Computed values

## O-covered TiN(111) (1 ML O in the sites the next N layer would occupy), 1/3 of the O carrying H, reaction C5H13O2Si* + H2 → C5H14O2Si + H* at a full inhibitor layer of trimethoxy(propyl)silane (bound by Si(nPr)(OMe)3 + H* → SiC5H13O2* + CH4O; 1.8 per nm²), surface cell area 1.62 nm², p = 10 Pa
transition-state theory on optB88-vdW//r²SCAN+rVV10 results
remark: r2SCAN+rVV10 missed its lab check on layers' densities and losses; a lower path may exist; with estimated vibrations
log10 of the site-normalised net rate (s⁻¹) at 150 °C, parallel reactions not considered: -31.2
log10 of the site-normalised net rate (s⁻¹) at 250 °C, parallel reactions not considered: -24.7
log10 of the site-normalised net rate (s⁻¹) at 350 °C, parallel reactions not considered: -20.3
log10 of the site-normalised net rate (s⁻¹) at 450 °C, parallel reactions not considered: -17.1

## amorphous MoO3 with 4.1 OH per nm² (a model of molybdenum's native oxide), carrying the product of O-H* + MoCl5 → O-MoCl4* + HCl (with that O pulled off the surface), reaction MoOCl4* + H2 → MoHCl4(OH)*, surface cell area 1.46 nm², p = 10 Pa
transition-state theory on r²SCAN+rVV10 results
remark: not checked against measurements; from a constrained structure, not a true saddle; one patch of a glass that a learned potential made; the precursor's own reaction is doubtful; the product can fall back, so it assumes a further step that takes 1 s; with estimated vibrations
log10 of the site-normalised net rate (s⁻¹) at 150 °C, parallel reactions not considered: -21.7
log10 of the site-normalised net rate (s⁻¹) at 250 °C, parallel reactions not considered: -18.8
log10 of the site-normalised net rate (s⁻¹) at 350 °C, parallel reactions not considered: -17.4
log10 of the site-normalised net rate (s⁻¹) at 450 °C, parallel reactions not considered: -16.4

## a-HfO2 slab with 6.7 surface OH per nm², reaction HfCl4 → HfCl3* + Cl* at a full inhibitor layer of octylphosphonic acid (bound by OctPO3H2 + OH* → PC8H17O3* + H* + H2O; 5.0 per nm²), surface cell area 1.19 nm², p = 10 Pa
transition-state theory on ωB97M-V//r²SCAN+rVV10 results
remark: not checked against measurements; from a constrained structure, not a true saddle; one patch of a glass that a learned potential made; the final products' energy is unknown; the reference layer relaxed to a lower form; with estimated vibrations
log10 of the site-normalised net rate (s⁻¹) at 150 °C, parallel reactions not considered: -30.3
log10 of the site-normalised net rate (s⁻¹) at 250 °C, parallel reactions not considered: -24.8
log10 of the site-normalised net rate (s⁻¹) at 350 °C, parallel reactions not considered: -21.1

## bare Cu(110), reaction Ru(tmm)(CO)3 → Ru(CO)3* + tmm* (Ru(tmm)(CO)3 = tricarbonyl(trimethylenemethane)ruthenium) at a full inhibitor layer of (dimethylamino)trimethylsilane (bound by SiMe3(NMe2) → SiC5H14N* + ½ H2; 1.9 per nm²), less one molecule per cell,, 1.08 nm² cell, gas at 10 Pa
transition-state theory on r²SCAN+rVV10 results
remark: not checked against measurements; from a constrained structure, not a true saddle; the product can fall back, so it assumes a further step that takes 1 s; with estimated vibrations
log10 of the site-normalised net rate (s⁻¹) at 150 °C, parallel reactions not considered: 2.6
log10 of the site-normalised net rate (s⁻¹) at 250 °C, parallel reactions not considered: 3.2
log10 of the site-normalised net rate (s⁻¹) at 350 °C, parallel reactions not considered: 2.8

## bare TiC(100), reaction HfCp(NMe2)3 → Hf(C5H5)(NMe2)2* + NMe2* (HfCp(NMe2)3 = (cyclopentadienyl)tris(dimethylamido)hafnium), 1.21 nm² cell, gas at 10 Pa
transition-state theory on optB88-vdW//r²SCAN+rVV10 results
remark: r2SCAN+rVV10 missed its lab check on sticking probabilities; a higher saddle may lie on the way; crowded by its periodic images; the product can fall back, so it assumes a further step that takes 1 s; the saddle covers only part of the step; the saddle may be that of another motion
log10 of the site-normalised net rate (s⁻¹) at 150 °C, parallel reactions not considered: 0.3
log10 of the site-normalised net rate (s⁻¹) at 250 °C, parallel reactions not considered: -3.6
log10 of the site-normalised net rate (s⁻¹) at 350 °C, parallel reactions not considered: -6.2
log10 of the site-normalised net rate (s⁻¹) at 450 °C, parallel reactions not considered: -8.0

## bare (110) face of tungsten, reaction HfCpCl3 → Hf(C5H5)Cl2* + Cl* (HfCpCl3 = trichloro(cyclopentadienyl)hafnium) at a full inhibitor layer of aniline (bound by aniline → C6H6N* + ½ H2; 2.7 per nm²), surface cell area 1.48 nm², p = 10 Pa
transition-state theory on rev-vdW-DF2//r²SCAN+rVV10 results
remark: not checked against measurements; from a constrained structure, not a true saddle; the product can fall back, so it assumes a further step that takes 1 s; the top may be a constrained point on the way into the layer; with estimated vibrations
log10 of the site-normalised net rate (s⁻¹) at 150 °C, parallel reactions not considered: -7.5
log10 of the site-normalised net rate (s⁻¹) at 250 °C, parallel reactions not considered: -8.9
log10 of the site-normalised net rate (s⁻¹) at 350 °C, parallel reactions not considered: -9.8

## non-crystalline Si3N4 with 4.3 surface NH2 and 4.3 surface NH per square nanometer, reaction N-H* + HfCp(NMe2)3 → N-Hf(C5H5)(NMe2)2* + HNMe2 (HfCp(NMe2)3 = (cyclopentadienyl)tris(dimethylamido)hafnium), surface cell area 1.16 nm², p = 10 Pa
transition-state theory on optB88-vdW//r²SCAN+rVV10 results
remark: r2SCAN+rVV10 missed its lab check on sticking probabilities; a lower, reacted state exists; its edge-sharing tetrahedra may be unusually reactive; one patch of a glass that a learned potential made; the slab has a lower form
log10 of the site-normalised net rate (s⁻¹) at 150 °C, parallel reactions not considered: 3.0
log10 of the site-normalised net rate (s⁻¹) at 250 °C, parallel reactions not considered: 1.6
log10 of the site-normalised net rate (s⁻¹) at 350 °C, parallel reactions not considered: 0.7
log10 of the site-normalised net rate (s⁻¹) at 450 °C, parallel reactions not considered: 0.1

## bare (0001) face of ruthenium, reaction [C6H5O3P]H* + Ru(EtCp)2 → [C6H5O3P]Ru(EtCp)* + EtCpH (Ru(EtCp)2 = bis(ethylcyclopentadienyl)ruthenium) at a full inhibitor layer of phenylphosphonic acid (bound by PhPO3H2 → PC6H6O3* + ½ H2; 1.9 per nm²), surface cell area 1.57 nm², p = 10 Pa
transition-state theory on r²SCAN+rVV10 results
remark: not checked against measurements; from a constrained structure, not a true saddle; the product can fall back, so it assumes a further step that takes 1 s; with estimated vibrations
log10 of the site-normalised net rate (s⁻¹) at 150 °C, parallel reactions not considered: -5.5
log10 of the site-normalised net rate (s⁻¹) at 250 °C, parallel reactions not considered: -7.1
log10 of the site-normalised net rate (s⁻¹) at 350 °C, parallel reactions not considered: -6.8

## α-cristobalite SiO2(101) with 4.9 single silanols per nm², reaction O-H* + MoCl5 → O-MoCl4* + HCl, 1.63 nm² cell, gas at 10 Pa
transition-state theory on HSE06-D3(BJ)//r²SCAN+rVV10 results
remark: r2SCAN+rVV10 missed its lab check on sticking probabilities; a lower path may exist; a proton moves first, over the path's highest saddle; includes a surface proton's move
log10 of the site-normalised net rate (s⁻¹) at 150 °C, parallel reactions not considered: 3.7
log10 of the site-normalised net rate (s⁻¹) at 250 °C, parallel reactions not considered: 2.7
log10 of the site-normalised net rate (s⁻¹) at 350 °C, parallel reactions not considered: 1.9
log10 of the site-normalised net rate (s⁻¹) at 450 °C, parallel reactions not considered: 1.4

## hydroxylated monoclinic ZrO2(-111), with 4.5 bridging OH per nm², carrying the product of O-H* + Ru(dmpd)2 → O-Ru(dmpd)* + Hdmpd, reaction Ru(dmpd)* + H2 → RuH* + Hdmpd, 1.33 nm² cell, gas at 10 Pa
transition-state theory on rev-vdW-DF2//r²SCAN+rVV10 results
remark: not checked against measurements; a structure isn't fully relaxed; includes a rearrangement of the surface; the precursor's own reaction is doubtful; the product can fall back, so it assumes a further step that takes 1 s; with estimated vibrations
log10 of the site-normalised net rate (s⁻¹) at 150 °C, parallel reactions not considered: -13.4
log10 of the site-normalised net rate (s⁻¹) at 250 °C, parallel reactions not considered: -12.9
log10 of the site-normalised net rate (s⁻¹) at 350 °C, parallel reactions not considered: -12.6
log10 of the site-normalised net rate (s⁻¹) at 450 °C, parallel reactions not considered: -12.4

## a-Al2O3 slab with 7.2 surface OH per nm², reaction [C6H5N]H* + InMe3 → [C6H5N]InMe2* + CH4 (InMe3 = trimethylindium) at a full inhibitor layer of aniline (bound by aniline + OH* → C6H6N* + H2O; 4.5 per nm²), less one molecule per cell,, surface cell area 1.11 nm², p = 10 Pa
transition-state theory on optB88-vdW//r²SCAN+rVV10 results
remark: not checked against measurements; one patch of a glass that a learned potential made; the slab has a lower form; with estimated vibrations
log10 of the site-normalised net rate (s⁻¹) at 150 °C, parallel reactions not considered: -5.1
log10 of the site-normalised net rate (s⁻¹) at 250 °C, parallel reactions not considered: -4.5
log10 of the site-normalised net rate (s⁻¹) at 350 °C, parallel reactions not considered: -4.1

## Mo(110) with a (2×1) array of threefold-coordinated O adatoms at a coverage of 0.5 ML, reaction HfCl4 → HfCl3* + Cl* at a full inhibitor layer of (dimethylamino)trimethylsilane (bound by SiMe3(NMe2) → SiC3H9* + C2H6N*; 1.1 per nm²), less one molecule per cell,, surface cell area 1.82 nm², p = 10 Pa
transition-state theory on rev-vdW-DF2//r²SCAN+rVV10 results
remark: not checked against measurements; from a constrained structure, not a true saddle; the product can fall back, so it assumes a further step that takes 1 s; with estimated vibrations
log10 of the site-normalised net rate (s⁻¹) at 150 °C, parallel reactions not considered: 2.9
log10 of the site-normalised net rate (s⁻¹) at 250 °C, parallel reactions not considered: 2.4
log10 of the site-normalised net rate (s⁻¹) at 350 °C, parallel reactions not considered: 2.0

## wurtzite CoO(0001) with 5.7 bridging OH per nm² (a model of cobalt's native oxide), reaction [C4H9S]* + Ru(tmm)(CO)3 → [C4H9S]Ru(tmm)(CO)2* + CO (Ru(tmm)(CO)3 = tricarbonyl(trimethylenemethane)ruthenium) at a full inhibitor layer of butanethiol (bound by BuSH + OH* → C4H9S* + H2O; 5.7 per nm²), 1.40 nm² cell, gas at 10 Pa
transition-state theory on r²SCAN+rVV10 results
remark: not checked against measurements; from a constrained structure, not a true saddle; the final products' energy is unknown; with estimated vibrations
log10 of the site-normalised net rate (s⁻¹) at 150 °C, parallel reactions not considered: -71.8
log10 of the site-normalised net rate (s⁻¹) at 250 °C, parallel reactions not considered: -58.2
log10 of the site-normalised net rate (s⁻¹) at 350 °C, parallel reactions not considered: -48.9

## disordered RuO2 layer on Ru(0001), with 3.8 OH per nm² (a model of ruthenium's native oxide), reaction [C4H9S]* + HfCl4 → Cl* + [C4H9S]HfCl3 at a full inhibitor layer of butanethiol (bound by BuSH + OH* → C4H9S* + H2O; 3.8 per nm²), 1.57 nm² cell, gas at 10 Pa
transition-state theory on optB88-vdW//r²SCAN+rVV10 results
remark: not checked against measurements; from a constrained structure, not a true saddle; its electronic state is in doubt; one patch of a glass that a learned potential made; the separated products may be too high; with estimated vibrations
log10 of the site-normalised net rate (s⁻¹) at 150 °C, parallel reactions not considered: -11.6
log10 of the site-normalised net rate (s⁻¹) at 250 °C, parallel reactions not considered: -7.9
log10 of the site-normalised net rate (s⁻¹) at 350 °C, parallel reactions not considered: -5.6

## Si(100)-(2×1) with one Si–NH2 and one Si–H per dimer and all Si–NH2 sites along the same edge of the row, reaction [C4H9S]* + MoO2Cl2 → Cl* + [C4H9S]MoO2Cl at a full inhibitor layer of butanethiol (bound by BuSH + NH2* → C4H9S* + NH3; 3.4 per nm²), surface cell area 1.18 nm², p = 10 Pa
transition-state theory on optB88-vdW//r²SCAN+rVV10 results
remark: not checked against measurements; an unconfirmed saddle; with estimated vibrations
log10 of the site-normalised net rate (s⁻¹) at 250 °C, parallel reactions not considered: -9.5
log10 of the site-normalised net rate (s⁻¹) at 400 °C, parallel reactions not considered: -7.9
log10 of the site-normalised net rate (s⁻¹) at 550 °C, parallel reactions not considered: -6.8

## bare cubic TaN(100), distorted, reaction [C2H3O2]* + MoO2Cl2 → Cl* + [C2H3O2]MoO2Cl* at a full inhibitor layer of acetic acid (bound by AcOH → C2H3O2* + ½ H2; 5.2 per nm²), surface cell area 1.54 nm², p = 10 Pa
transition-state theory on rev-vdW-DF2//r²SCAN+rVV10 results
remark: not checked against measurements; an unconfirmed saddle; in the adsorbed product the ligand only bridges to the surface; its electronic state is in doubt; the adsorbed precursor is ionized, so this holds only at about one per cell; the ideal slab's distortion is peculiar to this cell; the product can fall back, so it assumes a further step that takes 1 s; with estimated vibrations
log10 of the site-normalised net rate (s⁻¹) at 250 °C, parallel reactions not considered: -12.1
log10 of the site-normalised net rate (s⁻¹) at 400 °C, parallel reactions not considered: -12.8
log10 of the site-normalised net rate (s⁻¹) at 550 °C, parallel reactions not considered: -13.1